substitutional Al on Ni sites at the Σ3 (112)[1-10] STGB in CsCl-structured NiAl, number of solute atoms per unit GB area = 1.24 nm⁻²
functional: PBEsol
remark: not checked against measurements
segregation energy from the same sort of site in bulk NiAl (negative if bound) (most stable site): -0.50 eV